Simulation summary

r²SCAN+rVV10 gives CHF3 adsorbed at the a-Si3N4 surface with 4.3 nm⁻² NH2 and 4.3 nm⁻² NH (undissociated, 0.86 molecules/nm²) (remark: not checked against measurements; one small patch, and a learned potential made the glass; the surface is metastable, as it has a lower form) an adsorption energy (negative if bound) of -0.57 eV.